At the r²SCAN ΔSCF on r²SCAN+rVV10 geometries level, a C atom (in a molecule with no bond to the surface; bonded to 2 H and 2 C) of intact adsorbed EtCOOH on (101)-oriented α-cristobalite SiO2 with surface concentrations of 2.4 × 10¹⁴ OSi(CH3)3/cm² and 2.4 × 10¹⁴ OH/cm² (areal coverage of 0.61 per square nanometer) (remark: not checked against measurements; one of several forms of this termination; at best metastable, as a reacted form is lower) shows a core-level C 1s binding-energy shift (relative to C bonded to 2 H and 2 C in gaseous EtCOOH) of -0.99 eV, an initial-state part of the C 1s shift (relative to C bonded to 2 H and 2 C in gaseous EtCOOH) of -0.10 eV and a final-state (screening) part of the C 1s shift (relative to C bonded to 2 H and 2 C in gaseous EtCOOH) of -0.89 eV. According to HSE06 ΔSCF on r²SCAN+rVV10 geometries, a C atom (bonded to O and 3 C) of intact adsorbed tBuOH on amorphous HfO2 with 6.7 OH per nm² (coverage 0.84 per nm²) (remark: not checked against measurements; one small patch, and a learned potential made the glass) has a core-level C 1s binding-energy shift (relative to C bonded to O and 3 C in gaseous tBuOH) of -0.28 eV. According to PBEsol ΔSCF on HSE06 geometries, an added C atom (bonded to 3 C at 1.41 to 1.55 Å; 0.9 Å into the 4H-SiC from the interface) at interstitial C (charge 0; 0.9 Å into the 4H-SiC from the interface) in a stack of SiO2 film on (1-100)-oriented 4H-SiC (remark: atoms' shifts narrowly missed their lab check; one small model of the interface; includes a wider rearrangement of the stack; atoms move off their sites) has a core-level C 1s binding-energy shift (relative to the mean line inside the 4H-SiC without the defect) of 2.15 eV, an initial-state part of the C 1s shift (relative to the mean line inside the 4H-SiC without the defect) of 2.43 eV and a final-state (screening) part of the C 1s shift (relative to the mean line inside the 4H-SiC without the defect) of -0.28 eV. At the HSE06 ΔSCF on r²SCAN+rVV10 geometries level, a C atom (bonded to H and 2 C; one of 5 alike) of intact adsorbed aniline on a-Al2O3 functionalized with OH at 7.2 groups/nm² (areal coverage of 0.90 per square nanometer) (remark: not checked against measurements; one small patch, and a learned potential made the glass; the surface is metastable, as it has a lower form) shows a core-level C 1s binding-energy shift (relative to C bonded to H and 2 C in gaseous aniline, a mean over 5 such atoms) of 0.29 eV. According to r²SCAN ΔSCF on r²SCAN+rVV10 geometries, a C atom (in C5H7O2; bonded to O and 2 C; one of 2 alike) of reacted acetylacetone (enol) (split into C5H7O2 (on Zr) and H (on O)) on bare monoclinic ZrO2(001) (coverage 0.93 per nm²) (remark: not checked against measurements; the surface is metastable, as it has a lower form; other products may be lower; less sure, as electrons probably drifted into a level that the hole pulls down) has a core-level C 1s binding-energy shift (relative to C bonded to O and 2 C in gaseous Hacac, C-O 1.25 Å, C-C 1.43 to 1.50 Å) of 0.07 eV and a final-state (screening) part of the C 1s shift (relative to C bonded to O and 2 C in gaseous Hacac, C-O 1.25 Å, C-C 1.43 to 1.50 Å) of -1.49 eV.